Calculated properties

P atom occupying an Ir site in amorphous Ir45Ta55, averaged over sites / r²SCAN (remark: this method missed its lab check; a learned potential made the glass; only 1 site gave a value; sites were chosen for an easy hop of the host's atom) / activation energy of the vacancy hop relative to Ir's own (barrier difference less binding) -1.51 eV